Calculated properties

PBEsol on HSE06 geometries run on h-boron nitride, vacancy on the boron sublattice, at the measured lattice, charge -2, spin 1/2, about Cs symmetry, nucleus: B with 3 N at 1.43 to 1.45 Å, 3.78 Å from the atom with the most spin, mean of 2 alike finished: isotropic ¹¹B hyperfine coupling constant = 2.60 MHz, axial part b of the boron-11 hyperfine tensor (where A∥ = a + 2b) = 0.57 MHz, boron-11 quadrupole coupling constant (QCC) = 3.42 MHz, integrated spin magnetization in the atom's Voronoi volume = 0.002 electrons